crystal  space group  system  functional  calculated electronic band gap [eV]
PdNiSn4  P4/mmm  on the lattice of PdAuSn4  r2SCAN+SOC  0.00
Ga3B2As5  I-4m2  -  DD-r2SCANH  0.91